Q: What does r2SCAN give for the (110) surface of BaLa2Te4 (space group Fd-3m)?
A: The surface energy is 0.45 J/m2.

Task: estimate the r2SCAN+rVV10 result for Bi$_{2}$MgO$_{4}$ (space group P4$_{2}$/mbc).
Answer: net magnetic moment 0.00 μB/atom

Q: What does HSE06 give for O$_{6}$ScTa$_{3}$ (space group P6$_{3}$22)?
A: The net magnetic moment is 0.00 μB/atom.

Q: What does r2SCAN give for C$_{7}$Nb (space group P$\bar{4}$3m)?
A: The net magnetic moment is 0.00 μB/atom.

Q: What does r2SCAN give for AlRuSc$_{2}$ (space group Fm$\bar{3}$m)?
A: The density is 5.11 g/cm³, the energy above competing phases is 64 meV/atom, the cohesive energy is 5.04 eV/atom and the states at Fermi level is 0.54 per eV per atom.

Q: What does r2SCAN give for the (120) surface of LaY3Rh3PtSbTe3 (space group Amm2)?
A: The surface energy is 0.98 J/m2.

Q: What does Boltzmann equation in PET-MAD, on a structure that the potential relaxed and DFT didn't give for AlMgSbTe (space group R3m) (temperature: 300)?
A: The mean lattice thermal conductivity at 300 K by the Boltzmann equation in a learned potential is 18.70 W/(m K), the lattice thermal conductivity in its best direction at 300 K by the Boltzmann equation in a learned potential is 20.82 W/(m K), the lattice thermal conductivity in its worst direction at 300 K by the Boltzmann equation in a learned potential is 14.47 W/(m K), the ratio of the best direction's lattice thermal conductivity to the worst's at 300 K by the Boltzmann equation in a learned potential is 1.44, the mean lattice thermal conductivity with one isotope of each element at 300 K by the Boltzmann equation in a learned potential is 19.73 W/(m K) and the mean width of the phonons, as a share of their frequency, at 300 K by the Boltzmann equation in a learned potential is 0.45 %.

Q: What does r2SCAN+rVV10 give for BiLa$_{2}$O$_{2}$ (space group Cmcm)?
A: The net magnetic moment is 0.00 μB/atom.

Task: estimate the Boltzmann equation in the hybrid HSE06, with Sr's mass set to 40.1 result for ordered Sr$_{0.5}$Ca$_{0.5}$S (space group R$\bar{3}$m) (temperature: 300, mass of: Sr, mass: 40.1).
Answer: mean lattice thermal conductivity at 300 K by the Boltzmann equation in HSE06, with one element's mass changed 16.86 W/(m K), lattice thermal conductivity in its best direction at 300 K by the Boltzmann equation in HSE06, with one element's mass changed 17.48 W/(m K), lattice thermal conductivity in its worst direction at 300 K by the Boltzmann equation in HSE06, with one element's mass changed 16.56 W/(m K), ratio of the best direction's lattice thermal conductivity to the worst's at 300 K by the Boltzmann equation in HSE06, with one element's mass changed 1.06, mean lattice thermal conductivity with one isotope of each element at 300 K by the Boltzmann equation in HSE06, with one element's mass changed 17.57 W/(m K) and mean width of the phonons, as a share of their frequency, at 300 K by the Boltzmann equation in HSE06, with one element's mass changed 0.77 %

Q: What does r2SCAN+rVV10 give for a (010) slab of BaS$_{8}$Sn$_{7}$ (space group Cm)?
A: The surface energy is 0.51 J/m2.

Task: estimate the strained cells' levels (r2SCAN, without spin-orbit coupling) result for dibismuth tritelluride (space group P$\bar{3}$m1) (temperature: 600, bands: hse06, carriers: holes, doping: 19).
Answer: holes' deformation potential 4.1 eV

Q: What does r2SCAN give for a (0001) slab of Ga$_{2}$La (space group P6/mmm)?
A: The surface energy is 1.40 J/m2.